Simulation summary

With MACE-MPA-0 (machine-learned potential), we obtain for Zn7Zr6 (R-3m, No. 166) an average volume per atom of 17.9 Å3/atom.